Computed values

With r²SCAN, we obtain for vanadium indium antimonide (V6InSb) in Pm-3 a total magnetic moment per atom of 0.0 Bohr magnetons per atom.

With r2SCAN+U+rVV10, we obtain for MnAu2Br6 in C2/c a total magnetic moment per atom of 0.5 Bohr magnetons per atom.

Calculations on scandium manganese tin carbide (Sc2MnSnC) in P4/mmm with r²SCAN yield a total magnetic moment per atom of 0.0 Bohr magnetons per atom.

Calculations on cobalt iron aluminum oxide (CoFeAlO4) in P4122 with r2SCAN+U yield a total magnetic moment per atom of 0.3 Bohr magnetons per atom. Experimentally, CoFeAlO4 (spinel, Fd-3m) has a saturation moment per atom of 0.133 μB (0 K).

Calculations on Al2CuIr2FeZr2 in P-4m2 with r²SCAN yield a total magnetic moment per atom of 0.0 Bohr magnetons per atom.

With r2SCAN+U, we obtain for Na2CoPd2O6 in C2/m a total magnetic moment per atom of 0.0 Bohr magnetons per atom.

Calculations on Sc2CoNi3 intermetallic in R-3m with r²SCAN yield a total magnetic moment per atom of 0.2 Bohr magnetons per atom.

With r2SCAN+rVV10, we obtain for Na2Mn2VTe6 in C2/m a total magnetic moment per atom of 0.8 Bohr magnetons per atom.

Calculations on barium chromium nitride (BaCrN3) in P21/m with r²SCAN yield a total magnetic moment per atom of 0.2 Bohr magnetons per atom.

With r2SCAN+U, we obtain for WPO5 in P212121 a total magnetic moment per atom of 0.1 Bohr magnetons per atom.

Calculations on barium gold chromium telluride (BaAuCrTe3) in P21/m with r2SCAN+rVV10 yield a total magnetic moment per atom of 0.0 Bohr magnetons per atom.

Calculations on cesium silver manganese chloride (CsAgMnCl4) in P21/m with r2SCAN+U+rVV10 yield a total magnetic moment per atom of 0.0 Bohr magnetons per atom.

Calculations on Ca2Ni in Cmcm with r²SCAN yield a total magnetic moment per atom of 0.0 Bohr magnetons per atom.

With r2SCAN+U+rVV10, we obtain for silver lead manganese bromide (AgPbMnBr6) in P312 a total magnetic moment per atom of 0.5 Bohr magnetons per atom.

With r²SCAN, we obtain for Pu3F8 in Pm-3m a total magnetic moment per atom of 1.5 Bohr magnetons per atom.

With r2SCAN+U, we obtain for Co2Ti3SbP6O24 in P1 a total magnetic moment per atom of 0.1 Bohr magnetons per atom.

With r2SCAN+rVV10, we obtain for RbEuZnSe3 in Cmcm a total magnetic moment per atom of 0.0 Bohr magnetons per atom.

Calculations on FeGe2 in P42/mnm with r²SCAN yield a total magnetic moment per atom of 0.0 Bohr magnetons per atom.

Calculations on NiMgNaIO6 in P312 with r²SCAN yield a total magnetic moment per atom of 0.0 Bohr magnetons per atom.

Calculations on rubidium silver iron chloride (RbAgFe2Cl8) in C2/m with r2SCAN+U+rVV10 yield a total magnetic moment per atom of 0.0 Bohr magnetons per atom.

Calculations on lanthanum copper oxide (La2Cu2O5) in P42/m with r2SCAN+U yield a total magnetic moment per atom of 0.0 Bohr magnetons per atom.

With r²SCAN, we obtain for Ti2NbZn3 in P4/mmm a total magnetic moment per atom of 0.0 Bohr magnetons per atom.

Calculations on Am2OCl8 in Immm with r2SCAN+rVV10 yield a total magnetic moment per atom of 0.0 Bohr magnetons per atom.

Calculations on lithium uranium titanium selenide (Li2UTi2Se6) in C2/m with r²SCAN yield a total magnetic moment per atom of 0.4 Bohr magnetons per atom.